Calculated properties

| Compound | Symmetry | Functional | Maximum atom-resolved spin moment [Bohr magnetons] |
|---|---|---|---|
| CrAg3S4 | I-42m | HISS | 2.184 |